Simulation summary

According to r2SCAN, SrPuN2 (P63/mmc) has a saturation magnetisation μ_0M_s of 0.71 T.
According to r2SCAN, tetragonal calcium iridium arsenide CaIrAs (I4_1md, #109) has an ε2^inter(0.5 eV) of 55, an ε2^inter(0.75 eV) of 37, an ε2^inter(1 eV) of 25, an ε2^inter(1.25 eV) of 26, an ε2^inter(1.5 eV) of 23 and an ε2^inter(2 eV) of 13.
At the r2SCAN level, V2Ni3Pt (Pmm2) shows a V/N of 12 Å3/atom.
At the r2SCAN level, cubic intermetallic MnNiCuIn (F-43m, #216) shows a V/N of 14 Å3/atom.
At the r2SCAN level, hexagonal KAs4O6(N3) (P6/mmm, #191) shows a compression modulus of 40 GPa.
At the r2SCAN level, tetragonal intermetallic Ca2PtAu3Sn4 (P-4m2, #115) shows a Sn 5p PDOS per atom integrated over occupied states of 3.1 and an occupied Sn 5p band centre relative to EF of -3.31 eV.
At the r2SCAN level, HoMn2Si2 (I4/mmm) shows a largest local spin moment inside an atomic sphere, neglecting 4f moments of 2.35 μB.
At the r2SCAN level, tetragonal lanthanum palladium aluminum germanide LaPdAlGe2 (I-4m2, #119) shows an absorption cross section per unit volume of a small sphere in water from 400 to 700 nm of 13 μm²/μm³ and an absorption cross section per unit volume of a small sphere in water from 700 to 1350 nm of 6.0 μm²/μm³.
At the r2SCAN level, hexagonal intermetallic SmMgPd (P-62m, #189) shows a V/N of 22 Å3/atom.
According to r2SCAN, CaPd3In5 (Cmcm) has a ρλ along the worst axis of 36.7 ×10⁻¹⁶ Ω m².
According to r2SCAN, β-neodymium has a reflectivity at 450 nm of 56 %, a reflectivity at 550 nm of 55 %, a reflectivity at 633 nm of 58 % and a reflectivity at 650 nm of 58 %.
At the r2SCAN level, rh-indium sesquioxide shows a conduction-band effective mass of 0.20 m_e. Measurements on In2O3 (Ia-3) find an electron mass of 0.3 m_e (density-of-states).
According to r2SCAN+rVV10, trigonal zinc manganese oxide ZnMn2O8 (P-3, #147) has a mean atoms-in-molecules (AIM) basin volume for Zn of 8.1 Å3, a mean atoms-in-molecules (AIM) basin volume for Mn of 7.1 Å3 and a mean atoms-in-molecules (AIM) basin volume for O of 14.9 Å3.
According to r2SCAN, tetragonal intermetallic LiNbPt6 (P4/mmm, #123) has a L* value of 83, a colour parameter a* of -2, a CIELAB yellow-blue coordinate b* of -3 and a CIELAB chroma C* of 3.
According to r2SCAN+U, rhombohedral potassium nickel rhodium fluoride K2NiRh3F12 (R-3m, #166) has a heat of formation of -2.1 eV atom⁻¹.
At the r2SCAN shifted to the HSE06 gap level, monoclinic potassium europium tungsten oxide KEuW2O8 (C2/c, #15) shows a direct-transition absorption onset at α = 1 × 10⁴ cm⁻¹ of 3.51 eV, a calculated excess of the optical onset over the energy gap of 0.04 eV, a direct-transition absorption onset at α = 10 × 10⁴ cm⁻¹ of 7.07 eV, an α_direct at λ = 589 nm of 0.00 per μm and an ideal PCE at 0.5 μm absorber thickness (direct transitions only) of 1.2 %.
At the r2SCAN+U level, trigonal lithium radium iron fluoride LiRaFeF6 (P312, #149) shows a Fe–F nearest-neighbor distance of 1.94 Å, a Li–F nearest-neighbor distance of 2.03 Å and a Ra–F nearest-neighbor distance of 2.69 Å.
According to HSE06, monoclinic Y2Be2FeSi2O10 (P2_1/c, #14) has a largest sphere-integrated Fe moment magnitude of 3.41 μB.
At the r2SCAN+U level, monoclinic zinc nickel gold oxide ZnNiAu2O6 (C2/c, #15) shows a Ni–O nearest-neighbor distance of 1.91 Å, an Au–O nearest-neighbor distance of 1.92 Å and a Zn–O nearest-neighbor distance of 1.94 Å.
At the r2SCAN shifted to the HSE06 gap level, rhombohedral lithium neptunium oxide Li7NpO6 (R3, #146) shows a n⊥c (λ = 589 nm) of 1.80 and a refractive index along the c axis at 589 nm of 1.84.
At the r2SCAN+U+rVV10 level, triclinic FePoBr6 (P-1, #2) shows an energy above the convex hull of 39 meV atom⁻¹, a crystallographic density Dx of 4.83 g cm⁻³ and an E_form (SOC) of -0.538 eV atom⁻¹.
At the r2SCAN+U+rVV10 level, monoclinic cesium barium vanadium chloride CsBa2VCl8 (P2/m, #10) shows a valence band effective density of states Nv at 300 K of 2.9e+20 per cm³, an energy offset ΔE to the next same-spin valence band of 0.01 eV and a magnitude of the VBM offset between spin channels of 0.17 eV.
At the r2SCAN+rVV10 level, antimony-121 Mössbauer spectra of orthorhombic barium silver antimonide Ba2AgSb3 (Fmmm, #69) shows a ⟨δ⟩ relative to InSb of -0.53 mm/s.
According to r2SCAN, rhombohedral intermetallic Y3FeNi8 (R-3m, #166) has a volume scaling exponent of the magnetic moment of 1.36 and an inverse volume compressibility of 138 GPa.